Q: What does PBEsol give for a (11-20)-oriented surface of Fe-Pt-Au compound FePt2Au [No. 166] (6.9 Å thin film)?
A: The surface energy γ is 2.03 J m⁻².

Task: estimate the PBEsol+D3(BJ) result for the Ca-Sn compound Ca3Sn [No. 176].
Answer: density of electronic states g(E) within roughly 0.2 eV on either side of the Fermi level 0.350 states/eV per atom

Task: estimate the HISS+SOC result for a (001)-oriented surface of BaCuBSe3 [No. 12] (14.1 Å thin film).
Answer: EA 3.07 eV

Q: What does r2SCAN+D3(BJ) give for the O(i)× defect in Mo3S3Se2Te [No. 1] (36 atoms per supercell)?
A: The maximum change in position of a host atom is 0.892 Å.

Q: What does PBEsol give for a (101)-oriented surface of Sn4SbAs2 [No. 121] (5.2 Å thin film)?
A: The WF is 4.48 eV.

Task: estimate the r²SCAN result for the P(S) defect (site 2 of 3) in chromium sulfide (Cr5S8) [No. 12] (1 in every 16 substituted) (remark: not the ground state).
Answer: substitution energy 1.87 eV

Q: What does r²SCAN give for the In(Rh) defect in barium strontium rhodium oxide (BaSr2RhO5) [No. 71] (1 in every 4 substituted) (remark: doubtful)?
A: The density of electronic states g(E) within roughly 0.4 eV on either side of the Fermi level is 0.250 states/eV per atom, the spin polarization near the Fermi level is -70.58 %, the net spin magnetic moment per cell is 4 μ_B and the largest on-site spin moment is 0.959 μ_B.

Task: estimate the PBEsol result for a (100) film of ZrS (about 9 Å thick, with O for the outermost S).
Answer: average distance from each atom to its closest neighbor 2.265 Å, thickness d from the bottommost to the topmost atom 6.637 Å and minimum distance d_min from a substitution site to any atom in the rest of the slab 2.010 Å

Task: estimate the PBEsol result for Mg substituting for Mn in CsMnTe2 [P-1] (1 in 8) (remark: doubtful: the moment doesn't fit the electron count, so bands are partly filled on this k-mesh).
Answer: net spin magnetic moment per cell 3.169 μ_B and largest on-site spin moment 3.491 μ_B

Task: estimate the r²SCAN result for scandium manganese ruthenium silicide (ScMnRuSi2) [No. 119].
Answer: density of electronic states g(E) within roughly 0.2 eV on either side of the Fermi level 0.316 states/eV per atom, spin polarization near the Fermi level 32.50 % and largest on-site spin moment 3.047 μ_B

Task: estimate the rMS-RPBEl result for TiPt [Pnma] (remark: doubtful: it includes the strain energy of another functional's geometry).
Answer: formation energy from the elements -0.99 eV per atom

Task: estimate the HISS result for the Cu(In)× defect in copper indium aluminum oxide (CuInAl4O8) [No. 216] (56 atoms per supercell).
Answer: theoretical largest energy gap near the Fermi level 1.994 eV, theoretical E_LUMO − E_HOMO 0.000 eV, net spin magnetic moment per cell 2 μ_B and largest on-site spin moment 0.406 μ_B